crystal	space group	system	method	result
Cu3Au-type HfIr3	-	at 2 GPa	TM	density of states within about 0.2 eV of the Fermi level 0.668 states/eV per atom; mean Fermi velocity 5.006 10⁵ m/s
cubic Ta3Ru	Fm-3m	-	HISS	density of states within about 0.2 eV of the Fermi level 0.569 states/eV per atom; mean Fermi velocity 4.901 10⁵ m/s
orthorhombic Sr2Ru2NiIrAs4	C222	-	vdW-DF3-opt2	density of states within about 0.2 eV of the Fermi level 0.599 states/eV per atom
trigonal Zr3S4Te2	P3m1	-3% biaxial strain in the (0001) plane	HSE06+D3(BJ)	density of states within about 0.2 eV of the Fermi level 0.215 states/eV per atom; energy relative to the unstrained cell 19.59 meV/atom; mean in-plane stress, positive in tension -4.330 GPa
tetragonal Y2NiZn	P4/mmm	-	HSE06	density of states within about 0.2 eV of the Fermi level 0.420 states/eV per atom; mean Fermi velocity 5.953 10⁵ m/s
monoclinic PbSiGe2	C2/m	+3% uniaxial strain along [010], other dimensions held	AM05	density of states within about 0.2 eV of the Fermi level 0.079 states/eV per atom
BaPtGaSn2	I4mm	-	WC	density of states within about 0.2 eV of the Fermi level 0.337 states/eV per atom
tetragonal ScIr2Ga2	I4/mmm	on the lattice of LaIr2Ga2	HSE06	density of states within about 0.2 eV of the Fermi level 0.369 states/eV per atom
rhombohedral Ga2BiAs	R3m	-	PBEsol	density of states within about 0.2 eV of the Fermi level 0.120 states/eV per atom; shear modulus (Hill average) 25.62 GPa; Young's modulus (Hill average) 65.93 GPa; elastic constant C11 87.56 GPa; elastic constant C12 36.26 GPa; elastic constant C13 29.33 GPa
monoclinic Sr2SnGaSi	Pm	-	HSE06	density of states within about 0.2 eV of the Fermi level 0.330 states/eV per atom; shear modulus (Hill average) 29.33 GPa; Young's modulus (Hill average) 70.74 GPa; Poisson's ratio (Hill average) 0.206; longitudinal speed of sound in a polycrystal 4.127 km/s; transverse speed of sound in a polycrystal 2.511 km/s
orthorhombic Mo4Pt3Rh	Cmm2	-	r2SCAN	density of states within about 0.2 eV of the Fermi level 0.518 states/eV per atom
tetragonal LaIrSiP	P4/nmm	-	LDA	density of states within about 0.2 eV of the Fermi level 0.361 states/eV per atom